Task: estimate the a learned potential, harmonic, on a structure that the potential relaxed and DFT didn't result for Ag24Sb7PS32 [Cm].
Answer: lowest zone-center optical phonon frequency (MLIP, imaginary shown as negative) 12 1/cm, maximum phonon frequency at Γ from a machine-learned interatomic potential (no NAC) 548 1/cm, MLIP-predicted frequency of the softest cell-doubling mode (negative for an unstable mode) 10 1/cm, most negative phonon frequency (MLIP, 0 if no imaginary modes) 0 1/cm, maximum phonon frequency (machine-learning potential) 551 1/cm and average vibrational frequency calculated with a machine-learned force field 175 1/cm

Task: estimate the r2SCANh result for Sc18Mo2TeO36 [P-3].
Answer: volume 11.2 Å^3/atom

Task: estimate the r2SCAN meta-GGA result for the RhPtBeZn (331) surface [F-43m].
Answer: specific surface energy 2.17 J/m²

Q: What does r2SCAN+U+rVV10 give for Ni3(PO4)2·8H2O [C2/m]?
A: The calculated band gap is 4.34 eV.

Task: estimate the r2SCAN meta-GGA result for Hf3Fe8Ga [R3m].
Answer: calculated density 10.40 g/cc, E_compound − E_competing phases 37 meV per atom, cohesive energy 5.14 eV atom⁻¹ and DOS at E_F 0.52 per eV per atom

Task: estimate the HSE06 hybrid DFT result for Mg4Te3Se [P-4m2].
Answer: calculated minimum vertical gap between the valence and conduction bands 3.06 eV and calculated electronic band gap E_g with SOC included 2.78 eV

Q: What does r2SCAN meta-GGA give for a hydrogen interstitial defect (H_i) in Gd3Al5O12 [Ia-3d]?
A: The single-atom hydrogen binding energy in the host is -2.76 eV, the ΔV on adding one H atom is 3.8 Å³ and the change in the cell's net magnetic moment due to a single hydrogen interstitial is 1 μ_B.

Q: What does r2SCAN+rVV10 give for the InTa2S4 (010) surface [Imm2]?
A: The specific surface energy is 0.20 J/m².

Task: estimate the r2SCAN+rVV10 result for a carbon interstitial defect (C_i) in MgZn2Te3 [Cc].
Answer: single-atom carbon binding energy in the host -4.94 eV, ΔV on adding one C atom 8.3 Å³ and change in the cell's net magnetic moment due to a single carbon interstitial 0.00 μ_B

Q: What does r2SCAN meta-GGA give for the Zr5Al4 (10-11) surface [P6_3/mcm]?
A: The specific surface energy is 1.88 J/m².

Task: estimate the r2SCAN+rVV10 result for the SnH4 (11-1) surface [C2/c].
Answer: specific surface energy 0.09 J/m²

Q: What does r2SCAN+rVV10 give for Ta4MoS10 [Cmcm] (remark: the magnetic order is undecided)?
A: The net magnetization is 0.00 μB/atom.